| compound | space group | case | method | result |
|---|---|---|---|---|
| CaLa2Pt2 | P4/mbm | - | r2SCAN | unit-cell parameter a 8.040 Å; lattice parameter c 4.107 Å; theoretical density 8.858 g/cm^3; ⟨d<sub>NN</sub>⟩ 3.081 Å; minimum nearest-neighbour distance 3.074 Å |
| CoPSe | Pca2<sub>1</sub>, orthorhombic | point defect Si<sub>P</sub>, 1 in 8 | r2SCAN | unit-cell parameter a 5.588 Å; unit cell dimension b 5.624 Å; lattice parameter c 5.576 Å; average distance from the dopant site to its 4 nearest neighbors 2.314 Å; change in average atomic volume 0.553 % |
| Al<sub>6</sub>AsSb<sub>5</sub> | Pmm2, orthorhombic | point defect Sn<sub>Al</sub> (site 2 of 4), 1 in 24 | r2SCAN | unit-cell parameter a 4.310 Å; unit cell dimension b 13.08 Å; lattice parameter c 6.081 Å; average distance from the dopant site to its 4 nearest neighbors 2.857 Å; change in average atomic volume 1.034 % |
| MgPb3S3Se | Amm2 | - | HSE06 | unit-cell parameter a 4.139 Å; unit cell dimension b 8.331 Å; lattice parameter c 11.69 Å; theoretical density 6.767 g/cm^3; ⟨d<sub>NN</sub>⟩ 2.805 Å; mean Mg–neighbor distance (6 nearest neighbors) 2.785 Å |